Q: What does r²SCAN with HSE06 band edges give for a Cl_{O} center in β-magnesium molybdate (Wyckoff 8j, x = 0.14, y = 0.36, z = 0.61)?
A: The unpaired-spin count for q = +1 is 0.00, the unpaired-spin count for q = 0 is 1 and the unpaired-spin count for q = -1 is 0.00.

Q: What does r²SCAN+rVV10 give for monoclinic NbTaS4 (Pm, #6)?
A: The cell volume per atom is 20 Å³/atom.

Q: What does r2SCAN give for orthorhombic Cr2YSiC (100) (Cmcm, #63) (Cr2YSiC-terminated, with Cr2YSiC beneath)?
A: The E_surf is 2.1 J m⁻².

Task: estimate the HSE06 result for the (001) surface of Hg2Cd3SeS4 (I-4m2) (ending in half a plane of Hg over S, from the bulk band edges).
Answer: E_vac − E_CBM 4.9 eV

Task: estimate the r²SCAN+rVV10 result for a substitutionally disordered alloy of GexRh1−xSe (x = 0.625) (Pnma, #62) (remark: The cell didn't keep the structure that is given, since its atoms moved up to 0.9 Å from their sites, so its values are those of a distorted form).
Answer: formation energy per atom -0.2 eV/atom

Q: What does r²SCAN+rVV10 with HSE06 band edges give for an Ag_{Zn} center in tetragonal AlZn2AgTe4 (I-42m, #121) (in the growth limit that most favours this defect)?
A: The E_form (EF at midgap) is -0.13 eV.

Task: estimate the r²SCAN+U result for one nickel and one strontium atom with their lattice sites swapped in rhombohedral Ni4SrO8 (R-3m, #166) (charge: 0) (remark: ends as another defect, in which an exchanged atom lies far from the site that it was given).
Answer: swap energy ΔE_swap for two nearby atoms 4.33 eV

Task: estimate the r2SCAN result for beta-cristobalite silicon dioxide (110) (Fd-3m, #227) (terminated by a half layer of O, with SiO beneath).
Answer: theoretical surface gap 2.65 eV

Q: What does HSE06 give for a La_{Ca} center in orthorhombic PdCa2O4 (Pbam, #55) (remark: further charges may be stable)?
A: The (+1/0) defect level above the top of the valence band is 1.67 eV and the (+1/0) defect level below the bottom of the conduction band is 0.77 eV.

Task: estimate the r²SCAN with HSE06 band edges result for As vacancy in Hg2(AsO4)F (C2/c) (in equilibrium with the phases into which the crystal would decompose) (remark: further charges may be stable).
Answer: formation energy E_f of the defect with charge -3 for a Fermi level at the top of the valence band 11.34 eV

Task: estimate the HSE06 result for a Te_{Zn} center in orthorhombic BeZnTe2 (Pmn2_1, #31).
Answer: (−1/−2) defect level above the top of the valence band 1.66 eV and (−1/−2) defect level below the bottom of the conduction band 0.97 eV

Q: What does r2SCAN give for a substitutionally disordered alloy of ScxY1−xSe (x = 0.733) (Fm-3m, #225)?
A: The formation energy per atom is -1.8 eV/atom.

Q: What does r²SCAN with HSE06 band edges give for a C_{O} center in orthorhombic Lu3B5O12 (Pmna, #53) (Wyckoff position 4g (0.25, 0.66, 0.25)) (remark: further charges may be stable)?
A: The unpaired-spin count for q = +4 is 0.00, the unpaired-spin count for q = +2 is 0.00, the unpaired-spin count for q = +1 is 1, the unpaired-spin count for q = 0 is 0.00, the unpaired-spin count for q = -1 is 1 and the unpaired-spin count for q = -2 is 0.00.

Task: estimate the r²SCAN with HSE06 band edges result for N on S's site in BaPd2S4 (P21/m) (site 2e at 0.03 0.25 0.79).
Answer: no-phonon line energy for hole trapping by the defect in charge state -1 1.58 eV, reorganization energy for hole capture by the q = -1 defect 0.57 eV, average phonon energy ⟨ħω⟩ for hole trapping at a defect of charge -1 38 meV, classical hole capture barrier from the configuration coordinate diagram (initial charge -1) 0.45 eV, free-to-bound emission peak (radiative hole capture, initial q = -1) 1.01 eV and 300 K emission peak width (FWHM) for capture of a VBM hole by the -1 charge state 0.44 eV

Q: What does r2SCAN give for the (301) surface plane of tetragonal zinc orthosilicate (Zn2SiO4) (I-42m, #121) (terminated by O (out of ZnO), with a half layer of O, Zn (out of ZnO) and Si beneath, from the bulk band edges)?
A: The E_vac − E_CBM is 5.1 eV.

Task: estimate the r2SCAN result for cubic WTa (100) (Pm-3m, #221) (terminated by a half layer of Ta, with W beneath).
Answer: Ta surface-atom displacement along the outward normal, referenced to the slab center -0.25 Å